DFT results

* dissociation of adsorbed SiH₂Cl₂ into adsorbed SiHCl₂ and H on Co/Si-terminated CoSi(100) at a preadsorbed Si coverage of 13.7 nm⁻², surface cell area 1.17 nm²: optB88-vdW//rev-vdW-DF2 (remark: not checked against measurements) energy of reaction with all species adsorbed separately -1.01 eV
* acetylacetone (Hacac) adsorbed on the Rh(100) surface, Hacac: acetylacetone (enol): optB88-vdW//rev-vdW-DF2 (remark: the same calculation in rev-vdW-DF2 missed its lab check on binding energies) ΔG_ads (harmonic approximation, 200 °C, 10 Pa) -0.63 eV, ΔG_ads (harmonic approximation, 300 °C, 10 Pa) -0.31 eV, ΔG_ads (harmonic approximation, 400 °C, 10 Pa) 0.00 eV
* amorphous In-Ga oxide (In:Ga = 1:1), Ga atom (bonded to 4 O at 1.83 to 1.91 Å), defect-free, quenched sample 5: r2SCAN (remark: such values missed their lab check; a learned potential made the glass) ⁷¹Ga NMR quadrupolar coupling parameter C_Q 15.1 MHz, η_Q 0.08
* aqueous cleavage of the Zn-O bond of Zn(OH)(H2O)2-OZn(OH)(H2O)2 (a cluster model of an oxide of In, Ga, Zn or Sn, such as IGZO or ITO) by acid hydrolysis with H3O⁺, 1 M etchant, +3 explicit H2O, hydrolytic cleavage: B3LYP-D4/C-PCM (remark: this method missed its lab check; the metal has fewer neighbors than in many solids, so may react far more easily than its film; the metal may hold too few waters; ωB97M-V's barriers on metals are below measured ones; forms with a further bridge, which can be much lower, were left out) Gibbs free energy increase at 25 °C between the two points that define the ωB97M-V barrier 38.4 kJ/mol
* (010)-oriented β-Ga₂O₃ with a hydroxylated surface, 5.8 terminal and 5.8 bridge-bonded OH per nm², reaction OH* + NH3 → NH2* + H2O (surface group's replacement), 1.37 nm² surface cell: RPBE//r2SCAN+rVV10 (remark: not checked against measurements; the barrier may be largely the molecule's release from another site) E_a (relative to the adsorbed state) 0.99 eV, E_TS relative to separated reactants 0.57 eV, E_a,rev (from adsorbed products) 0.40 eV, max(E_j − E_i) over all states i and later states j of the reaction path, including the desorbed state 0.99 eV
* α-cristobalite SiO₂(101) surface with 2.4 OSi(CH3)3 and 2.4 OH groups per nm², surface O atom (bonded to H and Si, and to Si of the adsorbate; 3.3 Å below the adsorbate-free surface's top heavy atom) beside intact adsorbed SiH2, 0.61 nm⁻² coverage: HSE06 ΔSCF on r2SCAN+rVV10 geometries (remark: its lab check passed, but had no case like this; one of several forms of this termination; at best metastable, as a reacted form is lower) O 1s binding energy (referenced to the vacuum level of the adsorbate-free surface, calibrated to one measured line) 539.17 eV, ΔBE(O 1s) vs. the substrate peak 1.94 eV
* ordered Hf₀.₅Zr₀.₅O₂ [Pc], F_O-Si_Hf complex, polar orthorhombic phase, Hf and Zr in alternate (001) planes, charge +1, at a 3-fold site of O, C1 symmetry, atom: the defect's F, with 1 Hf and 1 Zr as neighbours: r2SCAN highest local vibrational mode (LVM) frequency with only this atom allowed to move 454 cm⁻¹, single-atom vibrational frequency along the axis of intermediate stiffness with all other atoms frozen 304 cm⁻¹, single-atom vibrational frequency in the softest direction with all other atoms frozen 220 cm⁻¹
* hydroxylated monoclinic HfO2(-111), with 2.3 terminal OH and 2.3 bridging OH per nm², N atom (in C6H17HfN3; bonded to 2 C and Hf, and to Hf of the surface; N-C 1.38 to 1.47 Å, N-Hf 2.25 Å, N-surface Hf 2.39 Å) of the adsorbed product of the step O-Hf(NMe2)3* + O → O-Hf(NMe2)2(NMeCH2)* + OH (earlier: Hf(NMe2)4 binds at O-H and loses NMe2 as HNMe2), coverage 0.76 per nm²: HSE06 ΔSCF on r2SCAN+rVV10 geometries (remark: not checked against measurements; the product may have lower forms) N 1s BE shift from N attached to 2 C and one Hf in TDMAHf vapor 0.72 eV